| Formula | Symmetry | Case | Method | Result |
|---|---|---|---|---|
| Be₂Zn₂STe₃ | No. 160 | - | DFT-PBEsol | K0 60 GPa |
| ZrNbRu₂Co₂ | No. 44 | same cell size and shape as TiNbRu₂Co₂ | OFR2 | calculated energy gap 0.0 eV |